SiH2I adsorbed on the Si-terminated NiSi2(111) surface pre-covered by 6.1 I nm⁻², 1.15 nm² of surface per periodic cell
functional: r²SCAN+rVV10//rev-vdW-DF2
remark: the same calculation in rev-vdW-DF2 missed its lab check on clean surfaces
E_f [SiH4(g)/HI(g)/H2(g) reference]: -1.14 eV
change in adsorption energy relative to the clean surface (positive = weaker binding): 0.54 eV

Al(EtCp)Cl adsorbed on Al-terminated NiAl(100)
functional: r²SCAN+rVV10//rev-vdW-DF2
remark: the same calculation in rev-vdW-DF2 missed its lab check; an adsorbate's ring lies on the surface, and has nearly left its metal; some starts fell apart, so it may be short-lived
formation energy taking Al(s), CH4(g), HCl(g) and H2(g) as the reference states: 4.12 eV

interstitial O near the interface of Al2O3 on Ga-terminated GaAs(001), 6.2 Å into the amorphous Al2O3 from interface 1, the upper cation-terminated (001) face of GaAs against Al2O3, bonded to 1 Al + 1 O at charge 0, bonded to 3 Al at charge -2, Fermi level at the VBM of GaAs, against O2 molecules
functional: r2SCAN meta-GGA
remark: one site in one model; not checked against measurements
formation energy, charge state 0: 0.49 eV

missing N atom near the interface of a Si3N4 film on Si(111), depth 3.2 Å in a-Si3N4 from interface 1, site with 3 Si bonds, Fermi level at the Si valence-band maximum, referenced to N2 molecules
functional: HISS
remark: one site in one model; not checked against measurements
formation energy, charge state +1: 4.74 eV
formation energy, charge state 0: 5.15 eV
formation energy, charge state -1: 6.31 eV

Ga on Si's site near the interface of SiO2 on Si3N4, 1.1 Å into the amorphous SiO2 from interface 2, at a site bonded to 1 N + 3 O, Fermi level at the VBM of amorphous Si3N4, against α-Ga and Si
functional: r2SCAN meta-GGA
remark: one site in one model; not checked against measurements
formation energy, charge state -1: 3.83 eV

interstitial Ga near the interface of a-SiO2 on a-InGaZnO4 (interface model 2), 0.5 Å into the amorphous InGaZnO4 from interface 2, bonded to 5 O at charge +3, bonded to 1 In + 3 O at charge +1, Fermi level at the VBM of amorphous InGaZnO4, against α-Ga
functional: r2SCAN meta-GGA
remark: one site in one model; includes a wider rearrangement of the stack; the defect moves or rebonds away from this site; not converged with the cell's size; not checked against measurements
formation energy, charge state +2: -2.76 eV

one added water molecule (whole or as two hydroxyls) in amorphous Ga-Zn oxide (Ga:Zn = 1:2), at a site beside a void where it rests at charge 0 as two hydroxyls, with O bonded to Ga at 1.98 Å, Zn at 2.06 Å, Zn at 2.11 Å, and O bonded to Zn at 2.03 Å, Zn at 2.08 Å, Zn at 2.09 Å, Fermi level at the conduction band minimum, against water vapour
functional: DD-PBE0
remark: a learned potential made the glass; not checked against measurements, and a related check on crystals missed; without dispersion; one site in one model
formation energy of the defect in the 0 charge state: -1.28 eV

SiH3SiH2 on F/Ir(211) at an F precoverage of 12.8 atoms/nm², 1.09 nm² of surface per periodic cell
functional: r²SCAN+rVV10//rev-vdW-DF2
remark: the same calculation in rev-vdW-DF2 missed its lab check on clean surfaces; the layer rearranges into a higher form than its reference, and a lower one may exist; an adsorbate has partly split; an adsorbed state may be short-lived
formation energy referenced to gas-phase SiH4 and H2: -2.81 eV

CH2OH on Ru(10-15) with 0.6 p-cymene nm⁻² preadsorbed, 1.69 nm² cell, cymene: p-cymene
functional: RPBE//rev-vdW-DF2
remark: the same calculation in rev-vdW-DF2 missed its lab check on clean surfaces; the search may have missed a lower arrangement of the layer
E_f [CH4(g)/H2O(g)/H2(g) reference]: 1.26 eV

interstitial Na near the interface of HfO2/SiO2 on Si(001) (model 2), 2.8 Å into the amorphous SiO2 from interface 3, the second interface of SiO2 with HfO2, bonded to 2 O at charge +1, Fermi level at the VBM of Si, against bcc Na
functional: r2SCAN meta-GGA
remark: one site in one model; not checked against measurements
formation energy, charge state +1: -2.13 eV

hydrogen interstitial (H_i) in the vicinity of the monolayer WSe2/a-Al2O3 interface, 3.3 Å into the amorphous Al2O3 from interface 2, bonded to 1 O at charge +1, bonded to 2 Al at charge -1, Fermi level at the VBM of monolayer WSe2, against H2 molecules
functional: r²SCAN+rVV10
remark: one site in one model; includes a wider rearrangement of the stack; not checked against measurements
formation energy, charge state +1: -0.80 eV

near-interface In vacancy at Al2O3 on In-terminated InP(001), 0.2 Å into the InP from interface 1, the upper cation-terminated (001) face of InP against Al2O3, at a site bonded to 3 O + 2 P, Fermi level at the VBM of InP, against tetragonal In
functional: HISS
remark: one site in one model; includes a wider rearrangement of the stack; a hybrid's energy for a metal is a doubtful reference; not checked against measurements
formation energy, charge state +3: -0.47 eV
formation energy, charge state 0: 5.10 eV

cyclo[C(CH3)(SiCl)CHCHCHCH] adsorbed on Si-terminated ZrSi2(021) (axes c < a < b)
functional: rev-vdW-DF2
remark: this method missed its lab check
formation energy referenced to gas-phase CH4, SiH4, HCl and H2: 4.47 eV

adsorbed CH3C(CH)(CH2)NH2 on Pt(111)
functional: RPBE//rev-vdW-DF2
remark: the same calculation in rev-vdW-DF2 missed its lab check
E_f [CH4(g)/NH3(g)/H2(g) reference]: 4.80 eV

Cp adsorbed on Cu(111)
functional: rev-vdW-DF2
remark: this method missed its lab check
formation energy referenced to gas-phase CH4 and H2: 5.21 eV

Hf on Ga's site near the interface of amorphous HfO2 on amorphous InGaZnO4, 2.2 Å into the amorphous InGaZnO4 from interface 1, at a site bonded to 5 O, Fermi level at the VBM of amorphous InGaZnO4, against hcp Hf and α-Ga
functional: r2SCAN meta-GGA
remark: one site in one model; not checked against measurements
formation energy, charge state +1: -6.34 eV

CH3CO on O/Rh(111) at an O precoverage of 11.9 atoms/nm², 1.01 nm² of surface per periodic cell
functional: RPBE//rev-vdW-DF2
remark: the same calculation in rev-vdW-DF2 missed its lab check on clean surfaces
E_f [CH4(g)/H2O(g)/H2(g) reference]: 3.20 eV
change in adsorption energy relative to the clean surface (positive = weaker binding): 0.86 eV

Ta-on-Hf substitutional defect near the amorphous HfO2/amorphous InGaZn4O7 heterointerface, 0.8 Å into the amorphous HfO2 from interface 1, at a site bonded to 5 O, Fermi level at the VBM of amorphous InGaZn4O7, against bcc Ta and hcp Hf
functional: r2SCAN meta-GGA
remark: one site in one model; includes a wider rearrangement of the stack; not checked against measurements
formation energy, charge state +1: -0.96 eV

near-interface V_O in a Hf0.5Zr0.5O2/SiO2/Si(001) heterostructure, 2.6 Å into the amorphous SiO2 from interface 4, the lower (001) face of Si against SiO2, at a site bonded to 2 Si, Fermi level at the VBM of Si, against O2 molecules
functional: HSE06 hybrid DFT
remark: one site in one model; includes a wider rearrangement of the stack; not converged with the cell's size; not checked against measurements
formation energy, charge state +2: 5.44 eV
formation energy, charge state 0: 5.48 eV

interstitial O near the interface of Si4O5N2 on Si(001), 1.4 Å into the Si from interface 1, bonded to 2 Si at charge 0, Fermi level at the VBM of Si, against O2 molecules
functional: r2SCAN meta-GGA
remark: one site in one model; the defect moves or rebonds away from this site; not checked against measurements
formation energy, charge state 0: -4.20 eV

substitutional F at the O site in a-InGaZnO with In:Ga:Zn = 1:3:2, fourfold-coordinated O site, originally 1.85 Å from Ga, 2.06 and 2.12 Å from two In, 2.47 Å from Zn, Fermi level at the bottom of the conduction band, ½F2 and ½O2 as references
functional: HISS
remark: a learned potential made the glass; not checked against measurements; one site in one model; it settled at another place or with other bonds
formation energy of the defect in the +1 charge state: -0.71 eV

N(CH3)2 adsorbed on the Al-terminated Al3Ti(110) surface pre-covered by 11.4 C nm⁻², 1.4 nm² of surface per periodic cell
functional: rev-vdW-DF2
remark: this method missed its lab check on clean surfaces; the surface itself rearranges; an adsorbed state may be short-lived; may include a further rebuilding of the surface
E_f [CH4(g)/NH3(g)/H2(g) reference]: -0.38 eV
change in adsorption energy relative to the clean surface (positive = weaker binding): -1.14 eV

molecular N2 at an interstitial site in a-Ga-Zn-O (Ga:Zn atomic ratio 5:1), averaged over sites bordering voids, Fermi level at the bottom of the conduction band, N2 gas as reference
functional: HSE06 (relaxed in HSE06)
remark: a learned potential made the glass; not checked against measurements; without dispersion
formation energy of the defect in the 0 charge state: 1.38 eV

interstitial H in amorphous In2O3 (in cells of 150 atoms), site mean, EF set to the CBM, μ = ½E(H2)
functional: HSE06 (relaxed in HSE06)
remark: a learned potential made the glass; not checked against measurements; some of its traps are shallow in r2SCAN, and may ionise in a larger cell
formation energy of the defect in the -1 charge state: 1.29 eV